Calculated properties

CrTi5N6 (C2/m, monoclinic)
functional: DFT (r2SCAN)
bulk modulus: 290 GPa

Ti5Cr (Cmmm)
functional: DFT (r2SCAN)
bulk modulus: 105 GPa

CaSnN2 (R-3m, rhombohedral)
functional: DFT (r2SCAN)
bulk modulus: 158 GPa

ordered Zr0.8Ti0.2N (I4/m, tetragonal)
functional: DFT (r2SCAN)
bulk modulus: 263 GPa